Compound	Symmetry	Case	Functional	Remark	Result
Hf3Rh2NiGa3	P-62m	(10-10) surface, 18.4 Å film	r²SCAN	-	WF 4.0 eV
PtCo (001) surface	P4/nmm, #129	thickness t = 21.7 Å	PBEsol	-	magnetic moment 1.1 μB/atom
ZnAg₃Y₄	P4/mmm, #123	gallium at the zinc position (Ga_Zn), 1 out of 4	r²SCAN	-	DOS near EF (about ±0.4 eV) 0.713 states/eV per atom
Cu₂PtRh (11-20) surface	R3m, #160	thickness t = 6.6 Å	r²SCAN	-	mean nearest-neighbour distance 2.531 Å; vertical distance between the film's topmost and bottommost nuclei 5.225 Å; minimum interatomic distance 2.465 Å
SnMnSe₄	P2/m, #10	-	r²SCAN+rVV10	-	DOS near EF (about ±0.2 eV) 0.164 states/eV per atom; electron spin polarization in an energy window around EF 39.95 %; highest spin moment of any atom 3.425 μB
Ge₂As₂Te₅	P-3m1, #164	platinum at the tellurium position (Pt_Te) (next to 3 As), x_Pt = 20%	MS2	-	calculated highest occupied to lowest unoccupied eigenvalue gap 0.000 eV
ZnAgAuPt	P4mm, #99	-	PET-MAD-S 1.6 (machine-learned potential)	-	formation energy per atom -0.3 eV atom⁻¹
ZrMgLi₂Se₄	P2/m, #10	-	MACE-MPA-0 (machine-learned potential)	-	K0 44 GPa
SnGe₂Si₄	Imm2, #44	-	vdW-DF2	-	calculated largest energy gap near the Fermi level 0.280 eV; calculated highest occupied to lowest unoccupied eigenvalue gap 0.280 eV
TlHgCsCl₆	P312, #149	-	r²SCAN+rVV10	doubtful	harmonic mean of the directional hole effective masses 4.548 m_e
Co2PtNi2Al3	Cmmm	neutral Ni-on-Pt antisite, 32-atom cell, from the pure elements	PET-OMat-S (machine-learned potential)	-	ΔEf 0.4 eV
TiNi6Ge	P4/mmm	neutral Ge vacancy, 32-atom cell	r²SCAN	-	average outward breathing displacement of the defect's nearest neighbours -0.032 Å; maximum host-atom displacement 0.040 Å
Pb₂SBr₂	Cmcm, #63	2D sheet, thickness 1 layer	r²SCAN+rVV10	-	ionization potential (IP) 5.6 eV
Si7C	Pm	As substituting for Si (site 2 of 7), 1 in 28	SevenNet-0 (machine-learned potential)	-	substitution energy E_sub 0.1 eV
Sn₃Al₂Zn₃N₈	Pm, #6	lead at the tin position (Pb_Sn) (site 1 of 3), 1 out of 6	HSE06	-	substitution energy E_sub 2.1 eV
Zn₅Ag₂Rh	I4/mmm, #139	-	r²SCAN	-	calculated band gap Eg 0.0 eV
langasite-type Sr₃Al₃Si₂NbO₁₄	-	-	r²SCAN	-	ρ 4.044 g/cc; mean nearest-neighbour distance 1.810 Å; unit cell dimension a 8.234 Å; c-axis length 5.013 Å; average distance from Si to its 4 nearest neighbors 1.633 Å
NiIrBaSi₂	I-4m2, #119	platinum at the nickel position (Pt_Ni), 1 out of 5	PBEsol	-	substitution energy E_sub -0.8 eV
NaHClBr	Cm	(010) surface, 6.6 Å film	PBEsol+D3(BJ)	doubtful: it includes the strain energy of another functional's geometry	surface energy 0.3 J/m²
In₄CuIr	P4/mmm, #123	neutral copper vacancy (V_Cu), 24-atom cell, μi = μi(pure element)	PET-MAD-S 1.6 (machine-learned potential)	-	ΔEf 0.3 eV
BiSc₂Ba₃O₉	P-3m1, #164	calcium at the barium position (Ca_Ba) (site 2 of 2), 1 out of 6	r²SCAN	-	substitution energy E_sub 0.6 eV
Ga₇P₃As₂Sb₂	Cm, #8	neutral phosphorus vacancy (V_P) (site 2 of 3), 42-atom simulation cell	r²SCAN	doubtful: the moment doesn't fit the electron count, so bands are partly filled on this k-mesh	cell spin magnetic moment 0.555 μB; highest spin moment of any atom 0.049 μB
AlAg₂Pd₂	I4/mmm, #139	neutral palladium vacancy (V_Pd), 25-atom simulation cell	SCAN+rVV10	-	DOS near EF (about ±0.4 eV) 0.272 states/eV per atom
Sr3TiAl2O9	P-3m1	neutral Al vacancy, 45-atom cell	r²SCAN	-	average outward breathing displacement of the defect's nearest neighbours 0.165 Å; maximum host-atom displacement 0.200 Å